DFT results

| crystal | symmetry | system | theory | remark | result | measured |
|---|---|---|---|---|---|---|
| SiO2 | No. 14 | (100) plane strained biaxially by -2.25% | r2SCAN | - | reciprocal of the direction-averaged inverse hole effective mass 2.617 m₀; strain energy per atom 1.906 meV atom⁻¹; mean in-plane normal stress in the tension-positive convention -0.928 GPa | - |
| HgTl2PbBr4 | No. 12 | - | MVS | - | reciprocal of the direction-averaged inverse hole effective mass 0.478 m₀ | - |
| NaLiWO4 | No. 82 | - | PBEsol | doubtful | reciprocal of the direction-averaged inverse hole effective mass 6.509 m₀ | - |
| ordered BeSiP1.5Sb0.5 | No. 5 | - | GLLB-SC | - | reciprocal of the direction-averaged inverse hole effective mass 0.285 m₀ | - |
| BaSrHfS4 | No. 63 | - | PBEsol | doubtful | reciprocal of the direction-averaged inverse hole effective mass 0.761 m₀ | - |
| ordered SrZr0.75Hf0.25O3 | No. 123 | 2 GPa | r2SCAN | doubtful | reciprocal of the direction-averaged inverse hole effective mass 1.257 m₀ | - |
| CS2 | No. 64 | - | rVV10 | doubtful | reciprocal of the direction-averaged inverse hole effective mass 1.036 m₀ | - |
| HfS3 | No. 11 | ε = +3% along [100], all other strain components zero | LDA | - | reciprocal of the direction-averaged inverse hole effective mass 0.726 m₀; strain energy per atom 6.625 meV atom⁻¹; uniaxial tensile stress (negative in compression) 3.571 GPa | - |
| SrB2S4 | I4/m | - | r2SCAN | - | reciprocal of the direction-averaged inverse hole effective mass 0.952 m₀; G_VRH 14.19 GPa; VRH Young's modulus 37.39 GPa; ΔE relative to R-3 52.37 meV atom⁻¹; isotropic Poisson ratio (VRH) 0.318 | - |
| ordered Ba0.5Sr0.5AsO3 | No. 8 | - | LDA | - | reciprocal of the direction-averaged inverse hole effective mass 0.963 m₀ | - |
| BP | No. 194 | - | rev-vdW-DF2 | - | reciprocal of the direction-averaged inverse hole effective mass 0.330 m₀ | - |
| Li2Ba7Cd2P12O40 | No. 2 | - | r2SCAN+rVV10 | doubtful | reciprocal of the direction-averaged inverse hole effective mass 8.886 m₀ | - |
| FrAgSnCl2F4 | No. 5 | +1.6% (001) biaxial strain, out-of-plane dimension fixed | r2SCAN+rVV10 | doubtful | reciprocal of the direction-averaged inverse hole effective mass 6.287 m₀ | - |
| C3Cl3N3 | No. 15 | - | r2SCAN+D4 | - | reciprocal of the direction-averaged inverse hole effective mass 1.783 m₀ | - |
| ZnGaNO | Pca21 | +3% uniaxial strain along [100], other dimensions held | r2SCAN | - | reciprocal of the direction-averaged inverse hole effective mass 0.451 m₀; strain energy per atom 8.971 meV atom⁻¹; uniaxial tensile stress (negative in compression) 8.218 GPa | - |
| ZnGaAlS4 | No. 82 | 0.5 GPa | optB88-vdW | - | reciprocal of the direction-averaged inverse hole effective mass 0.533 m₀ | - |
| YbCl2 | No. 164 | - | r2SCAN+rVV10 | 4f levels left out | reciprocal of the direction-averaged inverse hole effective mass 1.273 m₀ | - |
| ScTeCl | No. 59 | - | LDA | doubtful | reciprocal of the direction-averaged inverse hole effective mass 0.301 m₀ | - |
| ordered GeSe0.25Te0.75 | No. 6 | - | PBEsol | doubtful: the gap is so narrow that the bands may be inverted | reciprocal of the direction-averaged inverse hole effective mass 0.080 m₀ | - |
| rocksalt AlN | - | - | rVV10 | - | reciprocal of the direction-averaged inverse hole effective mass 0.581 m₀ | - |
| RbTlCu2H4 | No. 216 | lattice parameters set to RbKCu2H4 values | r2SCAN | - | reciprocal of the direction-averaged inverse hole effective mass 0.439 m₀ | - |
| Fr2PdH4 | No. 139 | - | PBEsol | doubtful | reciprocal of the direction-averaged inverse hole effective mass 4.756 m₀ | - |
| ordered Mg0.25Cd0.75Se0.75Te0.25 | No. 38 | lattice parameters set to MgZn3Se3Te values | PBEsol | doubtful: a control may not isolate what it is meant to, or may not be quite as described | reciprocal of the direction-averaged inverse hole effective mass 0.263 m₀ | - |
| C6H2B2Cl2Se4 | P-1 | -1% biaxial strain in the (001) plane | BEEF-vdW | doubtful | reciprocal of the direction-averaged inverse hole effective mass 2.817 m₀ | - |
| MgPbP2 | No. 122 | +1.6% [001] uniaxial strain | r2SCAN | - | reciprocal of the direction-averaged inverse hole effective mass 0.217 m₀; optical transition energy (median) 3.100 eV; strain energy per atom 0.935 meV atom⁻¹; uniaxial tensile stress (negative in compression) 0.734 GPa | - |
| beta-BiNbO4 | - | +1% (010) biaxial strain, out-of-plane dimension fixed | r2SCAN | doubtful | reciprocal of the direction-averaged inverse hole effective mass 1.355 m₀ | - |
| CaInAlSe4 | No. 82 | (100) plane strained biaxially by +1% | LDA | doubtful | reciprocal of the direction-averaged inverse hole effective mass 1.207 m₀ | - |
| Pb4CdS4Te | No. 87 | +0.5% [100] uniaxial strain | r2SCAN | doubtful | reciprocal of the direction-averaged inverse hole effective mass 0.397 m₀ | - |
| 15R-ZnS | - | (0001) plane strained biaxially by +3% | TPSS | - | reciprocal of the direction-averaged inverse hole effective mass 0.414 m₀ | unstrained ZnS (phase not stated): hole mass = 0.58 m_e |
| C10H14O4Pt | No. 2 | 4 GPa | rVV10 | doubtful | reciprocal of the direction-averaged inverse hole effective mass 1.467 m₀ | - |
| C14H4S12 | P-1 | +2.4% biaxial strain in the (010) plane, other dimensions held | rVV10 | doubtful | reciprocal of the direction-averaged inverse hole effective mass 1.730 m₀ | - |
| NaAu3HfTe4 | No. 215 | (001) plane strained biaxially by +1.2% | r2SCAN | - | reciprocal of the direction-averaged inverse hole effective mass 0.333 m₀; strain energy per atom 1.315 meV atom⁻¹; mean in-plane normal stress in the tension-positive convention 0.565 GPa | - |